DFT-r2SCAN predicts that Pt2NiGa (space group P4/mmm) has a modulus of rigidity of 92 GPa and a Young's modulus (Y) of 243 GPa.

DFT-r2SCAN gives Hf3Nb2Sb3 (space group P4/nmm) a modulus of rigidity of 36 GPa and a Young's modulus (Y) of 98 GPa.

DFT-r2SCAN predicts that hexagonal PtRe2W6C7 (space group P-6m2, no. 187) has a modulus of rigidity of 251 GPa and a Young's modulus (Y) of 620 GPa.

DFT-r2SCAN gives Ca2AuC8 (space group C2/m) a modulus of rigidity of 67 GPa and a Young's modulus (Y) of 164 GPa.

r²SCAN+rVV10 predicts that Mg2HfTe4 (space group Cmmm) has a modulus of rigidity of 25 GPa and a Young's modulus (Y) of 63 GPa.

DFT-r2SCAN predicts that orthorhombic chromium germanium carbide (space group Pmmn, no. 59) has a modulus of rigidity of 69 GPa and a Young's modulus (Y) of 174 GPa. When Cr2GeC (211 MAX phase, P63/mmc) is measured, the shear modulus is 80 GPa and the Young's modulus is 208 GPa.

DFT-PBEsol gives cubic Al2Be3Ge3As8 (space group I-43m, no. 217) a modulus of rigidity of 47 GPa and a Young's modulus (Y) of 116 GPa.

r²SCAN+rVV10 gives triclinic N2O7S3F6 (space group P1, no. 1) a modulus of rigidity of 6 GPa and a Young's modulus (Y) of 15 GPa.

DFT-r2SCAN gives rhombohedral Hf5Y2La3N10 (space group R3m, no. 160) a modulus of rigidity of 136 GPa and a Young's modulus (Y) of 332 GPa.

r²SCAN+rVV10 predicts that tetragonal Ta3S (space group P4/nmm, no. 129) has a modulus of rigidity of 68 GPa and a Young's modulus (Y) of 169 GPa.

DFT-r2SCAN predicts that orthorhombic SnAlTi6O (space group Pmn2_1, no. 31) has a modulus of rigidity of 53 GPa and a Young's modulus (Y) of 139 GPa.

DFT-PBEsol gives rhombohedral Zr3Ge2C2 (space group R-3m, no. 166) a modulus of rigidity of 83 GPa and a Young's modulus (Y) of 210 GPa.